DFT results

When MnVC2 [Amm2] is calculated with DFT (PBEsol), the volume is 8 Å³ per atom.

We ran TPSS on an isolated sheet of MgBr2 (magnesium bromide) and found that its electron affinity is 2.7 eV.

We ran DFT (PBE) on rhombohedral V-Mn-Co compound V13MnCo12 [R-3m] and found that its volume is 12 Å³ per atom.

When cubic Ag-Y compound Ag2Y [Fd-3m] is calculated with PET-OMat-S (machine-learned potential), the lowest optical phonon at the zone centre (negative if imaginary) is 42.55 cm⁻¹.

When tetragonal Ba2ZrTiO6 (barium zirconium titanium oxide) [P4/mmm] (pressurized to 10 GPa) is calculated with DFT-LDA (remark: doubtful), the electron effective mass is 0.65 electron masses.

When buetschliite (K2CaC2O6) (biaxially strained by -1% in the (0001) plane) is calculated with DFT-LDA (remark: doubtful), the hole mass (harmonic mean over directions) is 1.958 m_e.

We ran rev-vdW-DF2 on trigonal PbGe2SnTe5 [P3m1] (biaxially strained by +2% in the (0001) plane) (remark: doubtful) and found that its density of states within about 0.2 eV of the Fermi level is 0.494 states/eV per atom.

When Ga3Al3As5Sb [P3m1] (-3% biaxial strain in the (10-10) plane) is calculated with WC, the calculated band gap is 0.0 eV.